First-principles data

r2SCAN+rVV10 run on Au2SnF8 (space group P-1), (1-11) surface, ending in F over F and AuF, from the bulk band edges finished: valence band maximum below the vacuum level = 8.86 eV
r2SCAN+rVV10 run on orthorhombic CsCaI3 (space group Pnma), (010) surface, ending in I over Ca, from the bulk band edges finished: valence band maximum below the vacuum level = 6.44 eV
r2SCAN run on BaZnMo₂O₈ (space group P3̄m1), (101̄2)-oriented surface, a half-occupied layer of O termination above a half-occupied layer of O and MoO₂, from the bulk band edges finished: valence band maximum below the vacuum level = 7.72 eV
HSE06 run on MgZn₂F₆ (space group P4₂/mnm), (110)-oriented surface, 3 F termination above Mg₂Zn₄F₆, from the bulk band edges finished: valence band maximum below the vacuum level = 10.53 eV
HSE06 run on SrZr₄(AsO₄)₆ (space group R3̄), (011̄2)-oriented surface, As termination above O, from the bulk band edges finished: valence band maximum below the vacuum level = 8.46 eV
r2SCAN run on WSiO5 (space group C2/c), (10-1) surface, ending in half a plane of SiO over O, from the bulk band edges finished: valence band maximum below the vacuum level = 9.40 eV
HSE06 run on 2H-CuInO2 (space group P63/mmc), (10-10) surface, ending in CuO2 over 2 In, from the bulk band edges finished: valence band maximum below the vacuum level = 5.88 eV
r2SCAN+rVV10 run on Ba3GeO (space group Pnma), (010) surface, ending in half a plane of Ba over O, from the bulk band edges finished: valence band maximum below the vacuum level = 1.89 eV
HSE06 run on LiMo2SbO8 (space group C2/c), (001) surface, ending in half a plane of LiO2 over O, from the bulk band edges finished: valence band maximum below the vacuum level = 8.00 eV
r2SCAN run on LiNO₃ (space group R3̄c), (101̄1)-oriented surface, a half-occupied layer of LiO₂ termination above NO, from the bulk band edges finished: valence band maximum below the vacuum level = 7.73 eV
HSE06 run on Mg4MnO5 (space group C2/m), (201) surface, ending in half a plane of O over Mg and O, from the bulk band edges finished: valence band maximum below the vacuum level = 4.73 eV
HSE06 run on AgCuInGaTe₄ (space group I4̄), (110)-oriented surface, CuInTe₂ termination above Te, from the bulk band edges finished: valence band maximum below the vacuum level = 5.28 eV
HSE06 run on CuAl2Si2O7F2 (space group Pnma), (010) surface, ending in F over Al, from the bulk band edges finished: valence band maximum below the vacuum level = 10.84 eV
r2SCAN run on ZnGeAsP (space group Cc), (010)-oriented surface, ZnGeAsP termination above ZnGeAsP, from the bulk band edges finished: valence band maximum below the vacuum level = 5.18 eV
HSE06 run on BaZnPF (space group P4/nmm), (100)-oriented surface, BaZnPF termination above BaZnPF, from the bulk band edges finished: valence band maximum below the vacuum level = 3.83 eV
HSE06 run on Ca2ZnCrN4 (space group Pmn21), (110) surface, ending in Zn over N, from the bulk band edges finished: valence band maximum below the vacuum level = 4.01 eV
HSE06 run on Ag₂ZnF₅ (space group Cc), (001)-oriented surface, F termination above Ag, from the bulk band edges finished: valence band maximum below the vacuum level = 8.16 eV
r2SCAN run on ZrGeO₄ (space group I4₁/amd), (101)-oriented surface, Zr termination above 2 O, from the bulk band edges finished: valence band maximum below the vacuum level = 6.69 eV
r2SCAN run on NbMn₂P₁₂ (space group C2/c), (101̄)-oriented surface, P termination above 3 P, from the bulk band edges finished: valence band maximum below the vacuum level = 5.31 eV
HSE06 run on NiNb₂O₆ (space group P4₂/mnm), (110)-oriented surface, 2 O termination above O, from the bulk band edges finished: valence band maximum below the vacuum level = 8.43 eV
r2SCAN run on Ca₄GaNbO₈ (space group P2₁/c), (001)-oriented surface, O termination above O and CaO, from the bulk band edges finished: valence band maximum below the vacuum level = 5.71 eV
r2SCAN+rVV10 run on Cs3NaPt2(CN)8·3H2O (space group C2/c), (11-1) surface, ending in H over N2H, from the bulk band edges finished: valence band maximum below the vacuum level = 6.26 eV
HSE06 run on SrMg₂NiF₈ (space group Cmmm), (010)-oriented surface, F termination above F and SrMg₂NiF₄, from the bulk band edges finished: valence band maximum below the vacuum level = 8.53 eV
r2SCAN+rVV10 run on AgCuIn₂Se₄ (space group I4̄), (101)-oriented surface, Cu termination above Se and Ag, from the bulk band edges finished: valence band maximum below the vacuum level = 5.31 eV